compound; symmetry; theory; result
monoclinic B2S6Sr3; C2/c; r2SCAN; "depth of the self-trapped hole's level 0.97 eV; hole self-trapping energy 0.27 eV"
tetragonal GaOsSc2; P4/mmm; r2SCAN; energy of formation -0.6 eV per atom